{"formula": "hafnium diboride", "sg": "#191", "case": "F interstitial migration, at the highest-energy saddle point for 3D diffusion, F coordinated by 2 B", "xc": "DFT-r2SCAN", "lower F vibrational frequency ħω normal to the jump path in a rigid host lattice [meV]": 47, "vibrational quantum of F for the higher of two modes orthogonal to the reaction coordinate (rigid host) [meV]": 85}